## ScTaO$_{4}$ (scandium tantalate) [Cmmm], under biaxial strain of -3% in the (100) plane
DFT (PBE) results
computed band gap: 2.58 eV

## Pb$_{2}$CaI$_{6}$ [P3m1]
HSE06@PBE results
computed band gap: 3.02 eV

## NaNCO [R3m]
DFT (PBE) results
computed band gap: 4.43 eV

## Pt$_{3}$NiGe$_{2}$Si$_{2}$ [Pm], under biaxial strain of -3% in the (001) plane
DFT-LDA results
computed band gap: 0.00 eV